reaction Ru(C2H5)Cp(CO)2* → Ru(C2H4)Cp(CO)2* + H* on Ru(0001) precovered with 7.5 H per nm², 1.59 nm² of surface per periodic cell by harmonic transition-state theory on rev-vdW-DF2 (remark: this method missed its lab check on clean surfaces' barriers; may be too fast, as any rise to the separated fragments isn't counted) -> 200 °C forward rate constant, log10(k/s⁻¹) 7.0, 300 °C forward rate constant, log10(k/s⁻¹) 8.0, 400 °C forward rate constant, log10(k/s⁻¹) 8.8, base-10 logarithm of the reaction probability per incident gas molecule at 300 °C, if not blocked by the layer 0.0
the reaction CH3C(CH2)(CH3)N* → CH3C(CH2)CH3* + N* on Mo(111) by harmonic transition-state theory on RPBE//rev-vdW-DF2 -> 200 °C forward rate constant, log10(k/s⁻¹) 9.7, 300 °C forward rate constant, log10(k/s⁻¹) 10.4, 400 °C forward rate constant, log10(k/s⁻¹) 10.8, common logarithm of the rate constant of the back reaction in s⁻¹ per site, at 300 °C and unit coverages 3.9